At the HSE06 hybrid DFT level, the N–Ca complex (N_O–Ca_Al) in alpha-Al2O3 (ground-state configuration in each charge state) (remark: the supercell may bias an open shell's anisotropy; not checked against measurements) shows a ΔEf (q = -1, EF = E_VBM) at a hydrostatic volume change ΔV/V0 = -1.5% of 366 meV, a ΔEf (q = -1, EF = E_VBM) at a hydrostatic volume change ΔV/V0 = +1.5% of -360 meV, a ΔE_form (-2% biaxial strain, (001) plane, q = -1, EF at VBM) of 844 meV, a ΔE_form (+2% biaxial strain, (001) plane, q = -1, EF at VBM) of -1046 meV, an E_form(ε = -1%) − E_form(ε = 0), uniaxial σ ∥ [100], q = -1, EF = EV, lowest-energy orientation of 143 meV and an E_form(ε = +1%) − E_form(ε = 0), uniaxial σ ∥ [100], q = -1, EF = EV, lowest-energy orientation of -189 meV.
According to HSE06 hybrid DFT, the vacancy–Nb complex (Va_O–Nb_Hf) in baddeleyite-type HfO2 (ground-state configuration in each charge state) (remark: the supercell may bias an open shell's anisotropy; not checked against measurements) has a ΔEf (q = -1, EF = E_VBM) at a hydrostatic volume change ΔV/V0 = -1.5% of 7 meV, a ΔEf (q = -1, EF = E_VBM) at a hydrostatic volume change ΔV/V0 = +1.5% of 7 meV, a ΔE_form (-2% biaxial strain, (001) plane, q = -1, EF at VBM) of 32 meV, a ΔE_form (+2% biaxial strain, (001) plane, q = -1, EF at VBM) of -98 meV, a formation energy relative to the unstrained crystal at -1% strain under [100] uniaxial stress, charge -1, Fermi energy at the valence band edge of 40 meV and a formation energy relative to the unstrained crystal at +1% strain under [100] uniaxial stress, charge -1, Fermi energy at the valence band edge of -41 meV.
At the HSE06 hybrid DFT level, a silicon–oxygen divacancy (Va_Si–Va_O) in sinoite (N2OSi2) (ground-state configuration in each charge state) (remark: the spin is unsure; the supercell may bias an open shell's anisotropy; not checked against measurements) shows a hydrostatic strain-induced shift in formation energy for charge state q = 0 at ΔV/V = -1.5% of 25 meV, a hydrostatic strain-induced shift in formation energy for charge state q = 0 at ΔV/V = +1.5% of -55 meV, a formation enthalpy change of the defect in charge state 0 with -2% equibiaxial strain in the (001) plane of -116 meV, a formation enthalpy change of the defect in charge state 0 with +2% equibiaxial strain in the (001) plane of -220 meV, a formation energy relative to the unstrained crystal at -1% strain under [100] uniaxial stress, defect charge 0 of -29 meV and a formation energy relative to the unstrained crystal at +1% strain under [100] uniaxial stress, defect charge 0 of -1 meV.
At the HSE06 hybrid DFT level, the N–Ge complex (N_O–Ge_Zr) in m-O2Zr (ground-state configuration in each charge state) (remark: not checked against measurements) shows a ΔEf (q = -1, EF = E_VBM) at a hydrostatic volume change ΔV/V0 = -1.5% of 19 meV, a ΔEf (q = -1, EF = E_VBM) at a hydrostatic volume change ΔV/V0 = +1.5% of -5 meV, a ΔE_form (+2% biaxial strain, (001) plane, q = -1, EF at VBM) of -13 meV, a formation energy relative to the unstrained crystal at -1% strain under [100] uniaxial stress, charge -1, Fermi energy at the valence band edge of 72 meV and a formation energy relative to the unstrained crystal at +1% strain under [100] uniaxial stress, charge -1, Fermi energy at the valence band edge of -74 meV.
According to HSE06 hybrid DFT, substitutional Ir on the Ga site in hexagonal GaN (ground-state configuration in each charge state) (remark: a doubtful electronic state; not checked against measurements) has a ΔEf (q = +1, EF = E_VBM) at a hydrostatic volume change ΔV/V0 = -1.5% of 73 meV, a ΔEf (q = +1, EF = E_VBM) at a hydrostatic volume change ΔV/V0 = +1.5% of -70 meV, a ΔE_form (+2% biaxial strain, (001) plane, q = +1, EF at VBM) of -173 meV, an E_form(ε = -1%) − E_form(ε = 0), uniaxial σ ∥ [100], q = +1, EF = EV, lowest-energy orientation of 46 meV and an E_form(ε = +1%) − E_form(ε = 0), uniaxial σ ∥ [100], q = +1, EF = EV, lowest-energy orientation of -59 meV.
According to HSE06 hybrid DFT, Mg on Si's site next to Mg on Si's site in β-Si3N4 in P63/m (in its lowest form at each charge) (remark: not checked against measurements) has a ΔEf (q = -2, EF = E_VBM) at a hydrostatic volume change ΔV/V0 = -1.5% of 367 meV, a ΔEf (q = -2, EF = E_VBM) at a hydrostatic volume change ΔV/V0 = +1.5% of -379 meV, a ΔE_form (-2% biaxial strain, (001) plane, q = -2, EF at VBM) of 774 meV, a ΔE_form (+2% biaxial strain, (001) plane, q = -2, EF at VBM) of -997 meV, an E_form(ε = -1%) − E_form(ε = 0), uniaxial σ ∥ [100], q = -2, EF = EV, lowest-energy orientation of 73 meV and an E_form(ε = +1%) − E_form(ε = 0), uniaxial σ ∥ [100], q = -2, EF = EV, lowest-energy orientation of -200 meV.
According to HSE06 hybrid DFT, the Nb–Al complex (Nb_Sn–Al_Sn) in tetragonal rutile O2Sn (ground-state configuration in each charge state) (remark: the supercell may bias an open shell's anisotropy; not checked against measurements) has a ΔEf (q = +1, EF = E_VBM) at a hydrostatic volume change ΔV/V0 = -1.5% of -176 meV, a ΔEf (q = +1, EF = E_VBM) at a hydrostatic volume change ΔV/V0 = +1.5% of 162 meV, a ΔE_form (-2% biaxial strain, (001) plane, q = +1, EF at VBM) of -216 meV, a ΔE_form (+2% biaxial strain, (001) plane, q = +1, EF at VBM) of 139 meV, a formation energy relative to the unstrained crystal at -1% strain under [100] uniaxial stress, charge +1, Fermi energy at the valence band edge of -22 meV and a formation energy relative to the unstrained crystal at +1% strain under [100] uniaxial stress, charge +1, Fermi energy at the valence band edge of 16 meV.
According to HSE06 hybrid DFT, Ir at a substitutional site in diamond-cubic Ge in Fd-3m (ground-state configuration in each charge state) has a hydrostatic strain-induced shift in formation energy for charge state q = 0 at ΔV/V = -1.5% of -24 meV, a hydrostatic strain-induced shift in formation energy for charge state q = 0 at ΔV/V = +1.5% of 23 meV, a ΔEf at -2% biaxial strain in the (001) plane, lowest-energy defect orientation, q = 0 of -172 meV, a ΔEf at +2% biaxial strain in the (001) plane, lowest-energy defect orientation, q = 0 of -36 meV, a formation enthalpy change of the defect in charge state 0 with uniaxial loading along [110] to -1% strain, preferred orientation of -36 meV and a formation enthalpy change of the defect in charge state 0 with uniaxial loading along [110] to +1% strain, preferred orientation of -46 meV.
At the HSE06 hybrid DFT level, the Sn–Ga complex (Sn_Si–Ga_Si) in Si-I (ground-state configuration in each charge state) (remark: the pair may not be bound) shows a ΔEf (q = -1, EF = E_VBM) at a hydrostatic volume change ΔV/V0 = -1.5% of 134 meV, a ΔEf (q = -1, EF = E_VBM) at a hydrostatic volume change ΔV/V0 = +1.5% of -132 meV, a change in defect formation energy at -2% biaxial strain in the (001) plane, most favorable orientation, charge state -1, Fermi level at the VBM of 125 meV, a change in defect formation energy at +2% biaxial strain in the (001) plane, most favorable orientation, charge state -1, Fermi level at the VBM of -394 meV, an E_form(ε = -1%) − E_form(ε = 0), uniaxial σ ∥ [110], q = -1, EF = EV, lowest-energy orientation of -24 meV and an E_form(ε = +1%) − E_form(ε = 0), uniaxial σ ∥ [110], q = -1, EF = EV, lowest-energy orientation of -94 meV.
At the HSE06 hybrid DFT level, S on N's site next to Sc on Al's site in wurtzite AlN in P63mc (in its lowest form at each charge) (remark: not checked against measurements) shows a hydrostatic strain-induced shift in formation energy for charge state q = 0 at ΔV/V = -1.5% of 398 meV, a hydrostatic strain-induced shift in formation energy for charge state q = 0 at ΔV/V = +1.5% of -388 meV, a formation enthalpy change of the defect in charge state 0 with -2% equibiaxial strain in the (001) plane of 888 meV, a formation enthalpy change of the defect in charge state 0 with +2% equibiaxial strain in the (001) plane of -878 meV, a formation enthalpy change of the defect in charge state 0 with uniaxial loading along [100] to -1% strain, preferred orientation of 142 meV and a formation enthalpy change of the defect in charge state 0 with uniaxial loading along [100] to +1% strain, preferred orientation of -179 meV.
At the HSE06 hybrid DFT level, the Si–Si complex (Si_Hf–Si_Hf) in hafnon (HfO4Si) (ground-state configuration in each charge state) (remark: not checked against measurements) shows a hydrostatic strain-induced shift in formation energy for charge state q = 0 at ΔV/V = -1.5% of -253 meV, a hydrostatic strain-induced shift in formation energy for charge state q = 0 at ΔV/V = +1.5% of 181 meV, a formation enthalpy change of the defect in charge state 0 with +2% equibiaxial strain in the (001) plane of -122 meV, a formation enthalpy change of the defect in charge state 0 with uniaxial loading along [100] to -1% strain, preferred orientation of -249 meV and a formation enthalpy change of the defect in charge state 0 with uniaxial loading along [100] to +1% strain, preferred orientation of -163 meV.
At the HSE06 hybrid DFT level, As on Si's site next to C on O's site in α-quartz SiO2 in P3221 (in its lowest form at each charge) (remark: not checked against measurements) shows a ΔEf (q = -1, EF = E_VBM) at a hydrostatic volume change ΔV/V0 = -1.5% of 100 meV, a ΔEf (q = -1, EF = E_VBM) at a hydrostatic volume change ΔV/V0 = +1.5% of -95 meV, a ΔE_form (-2% biaxial strain, (001) plane, q = -1, EF at VBM) of 389 meV, a ΔE_form (+2% biaxial strain, (001) plane, q = -1, EF at VBM) of -354 meV, an E_form(ε = -1%) − E_form(ε = 0), uniaxial σ ∥ [100], q = -1, EF = EV, lowest-energy orientation of 21 meV and an E_form(ε = +1%) − E_form(ε = 0), uniaxial σ ∥ [100], q = -1, EF = EV, lowest-energy orientation of -138 meV.